First-principles data

- tetragonal LiAg2SbS4 (#82), neutral V_S, 32-atom supercell, elemental reference states: AM05 (remark: doubtful: it includes the strain energy of another functional's geometry) E_f 0.57 eV
- triclinic In2Ga2Al3P7 (#1), neutral P_In (site 1 of 2), 28-atom supercell, elemental reference states: TPSS (remark: doubtful: it includes the strain energy of another functional's geometry) E_f 2.09 eV
- Na2BeGeSe4 (I-4), neutral Se-on-Na antisite (site 2 of 2), 32-atom cell, from the pure elements: TM (remark: doubtful: it includes the strain energy of another functional's geometry) E_f 3.80 eV
- HfAg3S4 (P-43m), neutral Ag-on-Hf antisite, 32-atom cell, from the pure elements: HSE06 (remark: doubtful: it includes the strain energy of another functional's geometry) E_f 7.88 eV
- monoclinic ordered Ga0.5Al0.5As (#8), neutral As_Ga, 40-atom supercell, elemental reference states: r2SCAN (remark: doubtful: it includes the strain energy of another functional's geometry) E_f 0.57 eV
- TiCo6Al5 (Cmmm), neutral Co vacancy (next to 6 Al and 2 Ti), 36-atom cell, from the pure elements: HSE06 (remark: doubtful: it includes the strain energy of another functional's geometry) E_f 0.47 eV
- cubic Hf3SiO8 (#215), neutral V_O (4-fold site), 48-atom supercell, elemental reference states: r2SCAN E_f 6.44 eV
- Au3Ag (P63/mmc), neutral Ag vacancy, 24-atom cell, Ag-rich: MACE-MPA-0 (machine-learned potential) E_f 0.65 eV
- monoclinic YFe4Ni8 (#12), neutral V_Ni (10-fold site), 26-atom supercell, elemental reference states: N12 (remark: doubtful: it includes the strain energy of another functional's geometry) E_f 1.83 eV
- orthorhombic Sc7Ge2Te2 (#44), neutral Ge_i, 33-atom supercell, elemental reference states: PET-OMat-S (machine-learned potential) E_f -0.13 eV
- tetragonal BaRuIrGe2 (#119), neutral V_Ge, 25-atom supercell, elemental reference states: r2SCAN+SOC (remark: doubtful: it includes the strain energy of another functional's geometry) E_f 3.80 eV
- monoclinic PtCuTe4 (#10), neutral V_Te (next to 1 Cu and 2 Pt), 48-atom supercell, elemental reference states: vdW-DF-C09 (remark: doubtful: it includes the strain energy of another functional's geometry) E_f 1.85 eV